Computed values

Compound, experimental value, Theory, Result
C15 YFe2, "ordered moment 1.77 μB (cubic, for Fe, from net magnetization and neutron Y moment)", optB86b-vdW, spin contribution to the Y magnetic moment 0.29 μB; spin contribution to the Fe magnetic moment 1.78 μB
hcp Y, -, PBE+D3, spin contribution to the Y magnetic moment 0.00 μB